Calculated properties

[DFT-HSE06] orthorhombic W₃CoB₃ (space group Cmcm), r2SCAN-relaxed structure, a < b < c: ballistic conductance per unit area across the (111) plane = 0.371 ×10¹⁵ S/m²